{"compound": "In3AlP4", "space_group": "P-43m", "system": "P on Al's site", "method": "r2SCAN with HSE06 band edges", "0–0 transition energy for hole capture starting from charge state +1 [eV]": 1.09, "relaxation energy for hole capture in charge state +1 [eV]": 0.26, "mean energy of the phonons coupled to hole capture by a centre of charge +1 [meV]": 33, "Huang–Rhys factor S (lower bound, hole capture, q = +1)": 7.9, "classical hole capture barrier (q = +1) [eV]": 0.64, "free-to-bound emission peak (radiative hole capture, initial q = +1) [eV]": 0.82}
{"compound": "K2SrP4O12", "space_group": "I-4", "system": "Li on Sr's site, in the growth that favours it most", "method": "r2SCAN with HSE06 band edges", "remark": "further charges may be stable", "E_form (EF at midgap) [eV]": -0.26}
{"compound": "tetragonal InCa (001)", "space_group": "I4/mmm, no. 139", "system": "top layer 2 Ca, then Ca and, on the other side, top layer Ca, then 4 In", "method": "r2SCAN", "average surface energy of the two slab faces [J/m2]": 0.95, "mean direction-averaged surface stress (tensile positive) [N/m]": 0.4}
{"compound": "triclinic V15TiO24", "space_group": "P1, no. 1", "method": "r2SCAN", "net magnetization [Bohr magnetons per atom]": 0.06}
{"compound": "monoclinic La5B2N6", "space_group": "C2/m, no. 12", "system": "V_La×, La-rich chemical potentials, position 4i, (x, y, z) = (0.31, 0, 0.18)", "method": "r2SCAN", "formation energy without structural relaxation [eV]": 7.83}
{"compound": "GeSbTe3", "space_group": "R-3", "system": "(10-17) surface, ending in half a plane of Te over Te (out of SbTe), Ge, Sb (out of SbTe), Te, half a plane of Te and Te", "method": "r2SCAN+rVV10", "average surface stress (fxx + fyy)/2 (positive in tension) [N/m]": 0.2}
{"compound": "orthorhombic LaCN2F (110)", "space_group": "Cmcm, no. 63", "system": "top layer F, then La", "method": "r2SCAN", "E_surf [J/m2]": 0.72}
{"compound": "Sc2Ni2Sn", "space_group": "P4/mbm", "system": "(110) surface, ending in half a plane of Sc over Ni", "method": "r2SCAN", "workfunction [eV]": 3.63}